Calculated properties

Compound; Space group; Case; Theory; Result
NiAs-type scandium monotelluride; -; -; optB86b-vdW; DOS within ~0.2 eV of EF 0.862 states/eV per atom
orthorhombic intermetallic Cu3Al; Imm2; in the Ag3Al lattice; LDA; "DOS within ~0.2 eV of EF 0.358 states/eV per atom; Fermi velocity averaged over the Fermi surface 8.607 10⁵ m/s"
hexagonal intermetallic Zr6GaZn; P-6m2; -; LDA+SOC; DOS within ~0.2 eV of EF 1.075 states/eV per atom
monoclinic Ag2Br3Cl; Pm; -; HSE06+D3(BJ); DOS within ~0.2 eV of EF 0.509 states/eV per atom
monoclinic Pt3TeS2Se3; Cm; uniaxial strain ε = -2% along [010]; LDA; DOS within ~0.2 eV of EF 0.152 states/eV per atom
hexagonal molybdenum monophosphide; P-6m2; under biaxial strain of +3% in the (11-20) plane; mTASK; "DOS within ~0.2 eV of EF 0.356 states/eV per atom; Fermi velocity averaged over the Fermi surface 6.709 10⁵ m/s"
BaPdCuSi; R3m; -; HISS+SOC; "DOS within ~0.2 eV of EF 0.336 states/eV per atom; Fermi velocity averaged over the Fermi surface 7.308 10⁵ m/s"
rhombohedral intermetallic LaNi2Sn; R-3m; -; vdW-DF-C09; "DOS within ~0.2 eV of EF 0.805 states/eV per atom; Fermi velocity averaged over the Fermi surface 3.737 10⁵ m/s"
rhombohedral palladium platinum hydride (PdPtH6); R-3; under biaxial strain of +1.6% in the (10-10) plane; TM; "DOS within ~0.2 eV of EF 0.147 states/eV per atom; strain energy 0.665 meV per atom; mean in-plane stress (negative in compression) 1.309 GPa"
tetragonal intermetallic MgScTi; P4/nmm; -; HSE06; DOS within ~0.2 eV of EF 0.681 states/eV per atom
rhombohedral zirconium mercury telluride (ZrHgTe2); R-3m; in the ZrHgSe2 lattice; AM05; "DOS within ~0.2 eV of EF 0.321 states/eV per atom; Fermi velocity averaged over the Fermi surface 5.681 10⁵ m/s"
rhombohedral titanium nickel silicide (TiNiSi4); R-3m; uniaxial strain ε = -0.75% along [11-20]; LDA; "DOS within ~0.2 eV of EF 0.357 states/eV per atom; strain energy 0.419 meV per atom; σ (uniaxial, tension positive) -1.280 GPa"